Computed values

| formula | space group | system | functional | remark | mean electron effective mass [m_e] |
|---|---|---|---|---|---|
| V2Se3SH2 | Pm | - | r2SCAN+D3(BJ) | doubtful | 0.86 |
| Sr2ZnP2 | Ibam | - | AM05 | - | 0.65 |
| Pb5SSe2Te2 | I4mm | - | GAM | - | 0.67 |
| LiMgCl2Br | P21/m | - | HISS+SOC | - | 0.37 |
| CdGa4Sb4S | R3m | - | r2SCAN | - | 0.04 |
| Zn2Ta3NbN8 | R-3m | - | r2SCAN | - | 0.20 |
| RaS2 | C2/c | - | PBEsol | doubtful | 0.44 |
| AlPS4 | C2/m | free-standing 2D crystal, 2-layer stack | r2SCAN+D3(BJ) | - | 0.50 |
| YNbN2O | Pmc21 | - | HSE12+SOC | doubtful | 1.02 |
| ScIn3GaN5 | R3m | - | r2SCAN | - | 0.13 |
| BaSrTa2N2O4 | Cm | - | SCAN | - | 0.47 |
| Tl2ReBr6 | C2/m | free-standing 2D crystal, 1L nanosheet | HSE06 | not the ground state | 0.83 |
| LiCu2TaSe4 | P-42m | - | LDA | - | 0.92 |
| BaAg2F12 | P-4m2 | - | vdW-DF-cx | - | 0.71 |
| In4AlP5 | I-4m2 | - | MGGAC | - | 0.19 |
| BaSrAl4O8 | P1 | - | PBEsol | - | 0.42 |
| Ba3AsPS8 | P3m1 | - | PBEsol | - | 0.36 |
| K4Au4SeS7 | Imm2 | - | v2-sregTM | - | 0.68 |
| BeZn2SSe2 | Imm2 | - | PBEsol | - | 0.17 |
| CaH2PbO2Br2 | Cm | - | r2SCAN+rVV10 | - | 0.56 |
| Nb4Co4Ga2SbAs | I-4 | - | r2SCAN | doubtful | 0.46 |
| AcCN2F | P21/m | - | r2SCAN | - | 0.92 |
| MgSnSb2 | I-42d | - | LDA | doubtful: the gap is so narrow that the bands may be inverted | 0.03 |
| CdZn2STe2 | I-4m2 | - | PBEsol | - | 0.08 |